Formula	Space group	System	Theory	Result
ZrNb3O6	R-3	-	HSE06+SOC	ni at 900 K 4.6e+15 cm^-3
BaAs	P-62m	for T = 300 K	r2SCAN+rVV10	median free path of the heat carriers 23 nm; median group speed of heat-conducting phonon modes 1.8 km s⁻¹; κ-weighted median phonon relaxation time 11 ps
hexagonal SrNiO3	P63/mmc	electrons	HSE06+SOC	thermoelectric power at 900 K and a carrier density of 1e+18 cm⁻³ -824 μV/K; thermoelectric power at 900 K and a carrier density of 1e+19 cm⁻³ -626 μV/K; thermoelectric power at 900 K and a carrier density of 1e+20 cm⁻³ -428 μV/K; thermoelectric power at 900 K and a carrier density of 1e+21 cm⁻³ -233 μV/K
CaRuO3	Cmcm	-	r2SCAN	1D u_rms(Ca) at 0 K 0.046 Å; 1D u_rms(Ru) at 0 K 0.029 Å; 1D u_rms(O) at 0 K 0.053 Å